Simulation summary

Si3CSn2 in Imm2, orthorhombic by mBEEF (remark: doubtful: it includes the strain energy of another functional's geometry) -> E_form 0.53 eV per atom
ScPO4 in P2_1/c, monoclinic by RPA@r2SCAN -> E_form -2.71 eV per atom
Sc2TiZn6 in P6/mmm by MACE-MPA-0 (machine-learned potential) -> E_form -0.30 eV per atom
CsCaCO3F in P-6m2 by r²SCAN -> E_form -2.57 eV per atom
KPS3 in Immm by MS2 (remark: doubtful: it includes the strain energy of another functional's geometry) -> E_form -0.75 eV per atom
ZrSrSO6 in P312, trigonal by PBEsol -> E_form -2.26 eV per atom
BiLi2SbSe4 in P2/m, monoclinic by rev-vdW-DF2 -> E_form -0.70 eV per atom
PbGeSi3 in R3m, rhombohedral by MS2 (remark: doubtful: it includes the strain energy of another functional's geometry) -> E_form 0.34 eV per atom
Cu3CdRh2 in Cmmm, orthorhombic by r2SCAN+D3(BJ) -> E_form 0.05 eV per atom
Cu2AgIr in Pmm2, orthorhombic by mBEEF -> E_form 0.29 eV per atom
PdNiAgSn in I-4m2 by revTPSS (remark: doubtful: it includes the strain energy of another functional's geometry) -> E_form -0.27 eV per atom
ZrTiSe6 in Pm by rVV10 -> E_form -0.90 eV per atom
Ni3SbSn2 in P6/mmm, hexagonal by LDA (remark: doubtful: it includes the strain energy of another functional's geometry) -> E_form -0.23 eV per atom
B4P2BiSb in P-4m2, tetragonal by PBEsol -> E_form 0.23 eV per atom
ordered TlO3Br0.5Cl0.5 in R3m, rhombohedral by MACE-MPA-0 (machine-learned potential) (remark: doubtful: it relaxed to a cell whose proportions differ from the given one's by over 8%) -> E_form -0.46 eV per atom
ZrHfN2O in I4mm, tetragonal by LDA (remark: doubtful: it includes the strain energy of another functional's geometry) -> E_form -2.50 eV per atom
Zr3Sn in Pmmn by PBEsol -> E_form -0.40 eV per atom
PdPtAuTa in I-4m2, tetragonal by LDA -> E_form -0.42 eV per atom
AuNa2H5 in I4mm, tetragonal by r²SCAN -> E_form -0.15 eV per atom
ordered Sr2TeBr0.5Cl1.5 in Cm, monoclinic by r2SCAN+rVV10 -> E_form -2.51 eV per atom
ordered Mo0.5W0.5Rh3 in P-6m2, hexagonal by LDA -> E_form -0.30 eV per atom
Cd2Ge2AsP2Sb in C2 by r²SCAN -> E_form -0.10 eV per atom
Ag3Ni2La in P6/mmm, hexagonal by OFR2 -> E_form -0.11 eV per atom
Pb3SnTe4 in Pm-3m, cubic by r²SCAN -> E_form -0.44 eV per atom
TiAg2BaF8 in P2/m, monoclinic by LDA (remark: doubtful: it includes the strain energy of another functional's geometry) -> E_form -2.80 eV per atom
ordered In0.5Al0.5P0.5As0.5 in R3m, rhombohedral by r2SCAN+D3(BJ)-ATM -> E_form -0.49 eV per atom
Rb2NiBr5 in I4mm by LDA (remark: doubtful: it includes the strain energy of another functional's geometry) -> E_form -1.31 eV per atom
Ir3Mg2Sb in P-3m1, trigonal by PET-MAD-S 1.6 (machine-learned potential) -> E_form -0.33 eV per atom
TaTiMg2N4 in P2/m, monoclinic by r²SCAN -> E_form -1.44 eV per atom
AsSe2S3F in P1, triclinic by rVV10 -> E_form -0.41 eV per atom
ordered In0.25Ga0.5Al0.25Sb in Amm2, orthorhombic by PBEsol -> E_form -0.09 eV per atom
NiTa in P4/nmm, tetragonal by PET-OMat-S (machine-learned potential) -> E_form -0.24 eV per atom